Simulation summary

| Compound | Symmetry | System | Method | Remark | Result | experimental value |
|---|---|---|---|---|---|---|
| Al2WHf3C2 | P3m1 | - | DFT (PBEsol) | without LO-TO splitting | maximum zone-center phonon frequency (no LO-TO splitting) 649 cm⁻¹ | - |
| GaAuY | P63/mmc | - | PET-OMat-S (machine-learned potential) | - | lowest zone-centre optic mode frequency (negative when imaginary) -35.57 cm⁻¹ | - |
| Y2C | R-3m | +1.5% uniaxial strain along [0001] | r2SCAN meta-GGA | - | lowest zone-centre optic mode frequency (negative when imaginary) 128.7 cm⁻¹ | - |
| HgTe | F-43m | - | DFT (PBEsol) | doubtful | average linear thermal expansion coefficient at 300 K 5.630 ×10⁻⁶ K⁻¹ | linear thermal expansion coefficient = 4 10⁻⁶/K (zincblende, 300 K) |
| zincblende cadmium telluride | - | - | GW (G0W0 from PBE) | - | calculated band gap 1.48 eV | band gap = 1.5 eV (bulk) |
| LiBeSb | P4/nmm | - | DFT (PBEsol) | - | lowest zone-centre optic mode frequency (negative when imaginary) 23.87 cm⁻¹ | - |
| CsCl-type TiRu | - | - | DFT (PBEsol) | - | elastic stiffness constant C44 93.66 GPa; Hill-averaged Poisson ratio 0.286; longitudinal wave velocity of the polycrystalline aggregate 6.672 km/s; transverse acoustic velocity vT in polycrystalline form 3.651 km/s; Debye temperature from elastic constants 501.6 K | - |
| ordered In0.25Al0.75N | P3m1 | - | GW (G0W0 from PBE) | - | calculated band gap 2.59 eV | - |